Calculated properties

At the r2SCAN level, CsTlIn2Br4 in P2/m (on the lattice of CsTlIn2I4) shows a lowest zone-centre optic mode frequency (negative when imaginary) of -54.46 cm⁻¹, a mean high-frequency relative permittivity of 3.539 and a long-wavelength index of refraction (isotropic average) of 1.881.

At the PET-MAD-S 1.6+D3(BJ) (machine-learned potential) level, SrOBr in C2/m shows a lowest zone-centre optic mode frequency (negative when imaginary) of 62.38 cm⁻¹.